At the r2SCAN molecular dynamics level, the recoil ejection of S from the surface of initially bare Mo(100), then modified (added S: 15.2 per nm²) (kick along the outward normal to the S atom, which has 3 S-Mo bonds to the surface and is outermost, 0.79 nm² cell at 0 K, one trajectory after a recoil of 6.365 eV) shows a greatest force pulling the S back of 4.19 eV/Å, a rise of the S at the greatest force of 0.70 Å, an angle of its flight from the normal (as the S comes clear) of 29 degrees, a kinetic energy of its lateral motion (as the S comes clear) of 0.10 eV, a kinetic energy of the slab (as the S comes clear) of 0.16 eV and a largest displacement in the slab (as the S comes clear) of 0.16 Å.